compound & system & method & highest phonon energy [meV] \\
\hline
Mn5Si3-type Y$_{5}$Si$_{3}$ & - & r2SCAN & 36 \\
orthorhombic BeSiN$_{2}$ & electrons in the conduction band & PBEsol on HSE06 bands & 137 \\